Task: estimate the r²SCAN result for LiVOF [P4/mmm, #123].
Answer: volume 9.4 Å³ per atom

Q: What does r2SCAN+U+rVV10 give for Rb2CrSnCl6 [I4/m]?
A: The formation energy is -1.66 eV per atom.

Q: What does r2SCAN+rVV10 give for the rubidium sodium platinum carbide RbNaPtC₂ [P2₁/m, #11]?
A: The net magnetic moment is 0.00 μB per atom.

Q: What does r2SCAN+U give for the chromium molybdenum oxide Cr₃MoO₈ [P2, #3]?
A: The net magnetic moment is 0.67 μB per atom.

Task: estimate the r2SCANh result for beta-BaZn₂As₂.
Answer: formation energy -0.85 eV per atom

Task: estimate the r2SCAN+U result for the lithium molybdenum oxide LiMo₂O₄ [P2/m, #10].
Answer: theoretical least direct gap 1.53 eV

Task: estimate the r²SCAN result for La₄Mn₂P₂O₅ [P-4m2, #115].
Answer: formation energy -2.74 eV per atom

Q: What does r2SCAN+U+rVV10 give for vanadium(III) fluoride [R-3c, #167]?
A: The theoretical least direct gap is 0.89 eV.

Q: What does r2SCAN+U give for the cesium tungsten chloride CsW₂Cl₇ [P4₂/mmc, #131]?
A: The net magnetic moment is 0.00 μB per atom.

Q: What does r²SCAN give for VMnB4 [P-6m2]?
A: The net magnetic moment is 0.00 μB per atom.

Task: estimate the r²SCAN result for the strontium nickel iron oxide Sr₂NiFeO₆ [Fm-3m, #225].
Answer: volume 10.9 Å³ per atom

Q: What does r2SCAN with spin-orbit coupling, self-consistent give for the thorium manganese germanide ThMnGe [P4/nmm, #129]?
A: The self-consistent anisotropy constant K in r2SCAN is 2.90 MJ/m³ and the self-consistent anisotropy energy per magnetic atom in r2SCAN is 1.172 meV.

Q: What does r²SCAN give for ZnInON [P3m1, #156]?
A: The volume is 13.9 Å³ per atom.

Q: What does r²SCAN give for Lu₃BO₆ [P2₁/c, #14]?
A: The density is 8.71 g/cm³, the energy above competing phases is 120 meV/atom and the cohesive energy is 7.10 eV/atom.

Task: estimate the GGA-PBE result for bismuth(III) oxide [C2, #5].
Answer: density 9.71 g/cm³, energy above competing phases 82 meV/atom and cohesive energy 4.00 eV/atom
In experiments on Bi2O3 (P21/c), the cohesive energy is 3.5977 eV per atom (298.15 K, enthalpy of atomisation at 298 K). In experiments on Bi2O3 (monoclinic, P21/c), the density is 9200 kg/m³.

Task: estimate the r2SCAN+U result for the lithium iron oxide Li₃Fe₂O₆ [Fdd2, #43].
Answer: density 3.79 g/cm³ and energy above competing phases 84 meV/atom